First-principles data

rev-vdW-DF2 run on cubic ZrN, (001) surface, 11.4 Å film finished: work function = 2.63 eV [measured: ZrN (Fm-3m): work function 3.9 eV]
DFT (PBEsol) run on monoclinic InScO3 (space group C2/m, #12), (100) surface, 23.0 Å film finished: electron affinity = 4.11 eV
rigid-ion Morse (force field) run on orthorhombic SnGe2SiO8 (space group Pmmn, #59) finished: volume = 9.8 Å³ per atom
PBE0@PBE run on tetragonal ZrO2 (space group P4_2/nmc, #137), (100) surface, 14.3 Å film finished: calculated smallest direct gap = 6.197 eV [measured: ZrO2 (tetragonal, P42/nmc): smallest direct gap 5.87 eV (film, nanostructure, 5 nm layers in Al2O3 nanolaminate, Al2O3 absorption subtracted, optical transmission and reflection)]
TPSS run on hexagonal TiCrB4 (space group P6/mmm, #191), boron-site carbon, 6.25% C finished: density of states within about 0.4 eV of the Fermi level = 0.358 states/eV per atom, spin polarisation near the Fermi level = 57.75 %, net spin moment of the cell = 8.784 μB, largest spin moment on one atom = 2.158 μB
DFT (PBE) run on trigonal PtZnSn2 (space group P-3m1, #164), (11-20) surface, 6.6 Å film finished: work function = 4.44 eV
DFT (PBE) run on rhombohedral Ge3Si3N8 (space group R3, #146), nitrogen-site oxygen (next to 2 Ge and 1 Si), 1 in 16 finished: substitution energy = -0.54 eV
HSE06@PBE run on monoclinic MgSn2O3 (space group P2_1/m, #11), (010) surface, 8.0 Å film finished: electron affinity = 2.95 eV
DFT (PBEsol) run on cubic Hf3TiN4 (space group Pm-3m, #221), neutral hafnium vacancy, 32-atom cell finished: density of states within about 0.4 eV of the Fermi level = 0.346 states/eV per atom
DFT (PBE) run on monoclinic In2AlPAs2 (space group Cm, #8), (010) surface, 4.2 Å film finished: mean distance to the nearest neighbour = 2.440 Å, distance between the film's outermost nuclei = 2.817 Å, shortest distance between two atoms = 2.342 Å
optB88-vdW run on trigonal Ga3AlIn2N6 (space group P31m, #157) (remark: doubtful: it includes the strain energy of another functional's geometry) finished: energy of formation = -0.66 eV per atom
PBE0@PBE run on rhombohedral LiYNCl (space group R3m, #160), neutral nitrogen vacancy, 28-atom cell finished: calculated widest gap near the Fermi level = 1.965 eV, calculated gap between filled and empty levels = 1.141 eV, net spin moment of the cell = 1 μB, largest spin moment on one atom = 0.080 μB